First-principles data

orthorhombic HfO2 (Pbcn, #60) (+0.75% [001] uniaxial strain) was studied in HSE06, where its mean electron effective mass equals 0.93 electron masses.
rhombohedral KBiSTe (R3m, #160) was studied in optPBE-vdW, where its mean electron effective mass equals 0.18 electron masses.
Within PBEsol, Mg3Zn2Te5 (Cm) (on the lattice of Cd3Zn2Te5) is found to have a mean electron effective mass of 0.13 electron masses.
Within PBEsol, monoclinic ordered Mg2Cd0.5Hg0.5BeSe4 (Pm, #6) is found to have a mean electron effective mass of 0.14 electron masses.
triclinic C22H12Se2 (P1, #1) was studied in r2SCAN+D3(BJ) (remark: doubtful: the cell isn't fully relaxed), where its mean electron effective mass equals 2.34 electron masses.
orthorhombic HfTi2SiO8 (Immm, #71) was studied in r2SCAN, where its mean electron effective mass equals 1.24 electron masses.
Within r2SCAN, orthorhombic Rb2MnBr4 (Fmmm, #69) (-1% [001] uniaxial strain) (remark: doubtful) is found to have a mean electron effective mass of 4.39 electron masses.
monoclinic C12H8AuN5O3 (C2, #5) ((001) plane strained biaxially by +1.5%, remaining dimensions unchanged) was studied in rVV10, where its mean electron effective mass equals 3.48 electron masses.
monoclinic C16H11BrO (P2_1/c, #14) (at a pressure of 2 GPa) was studied in r2SCAN+D3(BJ)-ATM (remark: doubtful), where its mean electron effective mass equals 6.44 electron masses.
Within PBEsol, CsKI2O6 (Pm) (+1.5% biaxial strain in the (001) plane) is found to have a mean electron effective mass of 0.58 electron masses.
Within optPBE-vdW, monoclinic C4HAs5 (P2_1/c, #14) is found to have a mean electron effective mass of 1.10 electron masses.
monoclinic SnGeS3 (P2_1/c, #14) was studied in r2SCAN+rVV10, where its mean electron effective mass equals 1.04 electron masses.